Calculated properties

tetragonal Zn5Ni4Ir (space group P4/mmm), (110) facet, 6.2 Å thick by LDA → E_vac − EF 5.0 eV
tetragonal SnV (space group I4/mmm), (110) facet, 9.0 Å thick by GGA-PBEsol → E_vac − EF 4.4 eV
L12 MnPd3 (space group Pm-3m), (111) surface, 11.1 Å film by HISS → E_vac − EF 4.7 eV
La2Pd2Sn (space group P4/mbm), (100) surface, 11.7 Å film by r2SCAN+SOC → E_vac − EF 2.6 eV